First-principles data

β-Ga₂O₃ film (C2/m phase, (100) orientation, free-standing, 6 cation layers), Miller-indexed on a 12.2 × 3.0 × 5.8 Å cell, 2×1 surface supercell, no adsorbates, 1 In replacing Ga per 35 Å² cell in the first subsurface cation layer by PBEsol on r²SCAN+rVV10 geometries (remark: the same calculation in r2SCAN+rVV10 missed its lab check) → segregation energy per In atom from the film center, negative if favored -0.063 eV per In
a free-standing (100) film of 6 cation layers cut from polar orthorhombic (Pca21) ZrO2, polar axis c, 1×2 cell, bare, doped with 2 In for Zr and 1 O vacancy per 51 Å² cell, dopants in the outermost cation layer by PBEsol on r²SCAN+rVV10 geometries (remark: the same calculation in r2SCAN+rVV10 missed its lab check; the doped film is only metastable; the doped film is only metastable with the dopants in the middle; includes a rearrangement of a face with the dopants in the middle) → segregation energy per In atom from the film center, negative if favored -0.591 eV per In
isolated slab with 6 metal-atom layers built from bulk P21/c Hf₀.₅Zr₀.₅O₂ in the (001) orientation, planes alternating Hf and Zr, 2×1 in-plane supercell, unpassivated, 2 In substituting Hf plus 1 O vacancy per 53 Å² surface cell, dopants in the second cation layer from the lower-vacuum-level face of the undoped film by one-shot HSE06 on r²SCAN+rVV10 orbitals and geometries (remark: the same calculation in r2SCAN+rVV10 missed its lab check; includes a lasting rearrangement of the host) → segregation energy per In atom from the film center, negative if favored -0.216 eV per In